Simulation summary

HSE06 run on RbLiCl2 (space group Cmcm), Se substituting for Cl (4-fold site), 1 in 24 finished: computed maximum gap around the Fermi energy = 3.166 eV, computed energy gap between occupied and unoccupied states = 1.746 eV, total spin magnetic moment of the cell = 1 Bohr magnetons, largest atomic spin magnetic moment = 0.615 Bohr magnetons
DD-RSH-CAM run on BaSi2TeO8 (space group C2/m) finished: computed maximum gap around the Fermi energy = 7.049 eV, computed energy gap between occupied and unoccupied states = 7.049 eV
HSE06 run on In2GaAl3Sb6 (space group Pmm2, orthorhombic), neutral antisite Ga on the In sublattice (GaIn), calculated in a cell of 48 atoms finished: computed maximum gap around the Fermi energy = 1.094 eV, computed energy gap between occupied and unoccupied states = 1.094 eV
HSE06 run on LiNbO3-type zinc metatitanate (space group R3c, rhombohedral), W atom occupying a Ti lattice site (WTi), substitution level 1/8 finished: computed maximum gap around the Fermi energy = 2.989 eV, computed energy gap between occupied and unoccupied states = 0.516 eV, total spin magnetic moment of the cell = 2 Bohr magnetons, largest atomic spin magnetic moment = 1.389 Bohr magnetons; vs observed: undoped ZnTiO3 (R-3): band gap 3.1 eV
HSE06 run on KRhSe2 (space group R3m, rhombohedral), Mn atom occupying a Rh lattice site (MnRh), x_Mn = 14.3% finished: computed maximum gap around the Fermi energy = 0.923 eV, computed energy gap between occupied and unoccupied states = 0.418 eV, total spin magnetic moment of the cell = 4 Bohr magnetons, largest atomic spin magnetic moment = 4.181 Bohr magnetons
HISS run on W3MoS3Se5 (space group Pm, monoclinic) finished: computed maximum gap around the Fermi energy = 1.446 eV, computed energy gap between occupied and unoccupied states = 1.446 eV
HSE06 run on La2FeSnO6 (space group R-3, rhombohedral), Zr atom occupying a La lattice site (ZrLa), substitution level 1/6 (remark: not the ground state; doubtful) finished: computed maximum gap around the Fermi energy = 1.821 eV
SOGGA11-X run on In3Al5P8 (space group R3m, rhombohedral) finished: computed maximum gap around the Fermi energy = 3.752 eV, computed energy gap between occupied and unoccupied states = 3.752 eV
HSE06 run on Ga3AlSb4 (space group P-4m2, tetragonal) finished: computed maximum gap around the Fermi energy = 1.002 eV, computed energy gap between occupied and unoccupied states = 1.002 eV
r²SCANh+SOC run on Sn3PtS7Te (space group R3m, rhombohedral), neutral Sn vacancy (VSn), calculated in a cell of 24 atoms finished: computed maximum gap around the Fermi energy = 0.878 eV, computed energy gap between occupied and unoccupied states = 0.878 eV
B3LYP run on Zn8S5Te3 (space group P3m1, trigonal) finished: computed maximum gap around the Fermi energy = 1.445 eV, computed energy gap between occupied and unoccupied states = 1.445 eV
WC run on Rb2AgFeF6 (space group Fm-3m) (remark: not the ground state) finished: computed maximum gap around the Fermi energy = 0.416 eV, computed energy gap between occupied and unoccupied states = 0.416 eV